Within r²SCAN+rVV10, the reaction CH3* + H* → CH4(g) (recombinative desorption) at the two atoms of the upper terrace's last dimer (Si-CH3 and Si-H) on 2×1-reconstructed Si(001) with rebonded SB steps and no spectator adsorbates (4.73 nm² cell) (remark: the steps were kept buckled, though a level form with spins is lower in some methods) is found to have a ZPE correction to the barrier of -0.09 eV. Within r²SCAN+rVV10, the etch step (*Ge)(*Si)GeF2 + HF(g) → (*Ge)GeF3 + *SiH (HF breaking the Ge-Si back bond; once the site has reacted with 1 HF) on (2×1) Si0.5Ge0.5(100) with one hydrogen atom chemisorbed on each atom of the surface dimers (at the Ge that starts bonded to F at 1.75, F at 1.77, Si at 2.39 and Ge at 2.43 Å, whose 2.39 Å bond breaks, 1.22 nm² cell) (remark: one random arrangement of the alloy) is found to have a ZPE correction to Ea (adsorbed state → TS) of -0.15 eV, a ΔZPE (separated reactants → TS) of -0.08 eV, a ΔE_ZPE of adsorption into the pre-reaction state of 0.07 eV and a vibrational zero-point correction to the product energy with respect to the infinitely separated reactants of 0.02 eV. The etch step (*O)3Si(NH2) + HF(g) + H2O(g) → (*O)3SiF + H2O(g) + NH3(g) (HF replacing NH2, with H2O as the proton's relay) on OH-terminated SiO2(101) (α-cristobalite, single silanols, 4.9 OH nm⁻²) (1.63 nm² cell) was studied in r²SCAN+rVV10 (remark: a proton is already shared or passed in the adsorbed state; other bonds change too), where its ZPE correction to Ea (adsorbed state → TS) equals 0.04 eV and its ΔE_ZPE (coadsorption of both molecules, before reaction) equals 0.17 eV. Within r²SCAN+rVV10, the etch step (*N)Si(OH)3 + H2O(g) → *NH + Si(OH)4(g) (H2O breaking the last Si-N back bond, with a neighbouring group of the surface as the proton's relay; once the site has reacted with 2 H2O) on amorphous Si3N4 with 4.3 NH2 and 4.3 NH per nm² (at the Si that starts bonded to O at 1.62, O at 1.64, O at 1.64 and N at 1.75 Å, whose 1.75 Å bond breaks, 1.16 nm² cell) (remark: one patch of a glass that a learned potential made; one site of one small amorphous model; the surface is metastable, as it has a lower form) is found to have a ZPE correction to Ea (adsorbed state → TS) of -0.13 eV, a ΔZPE (separated reactants → TS) of -0.03 eV and a ΔE_ZPE of adsorption into the pre-reaction state of 0.09 eV.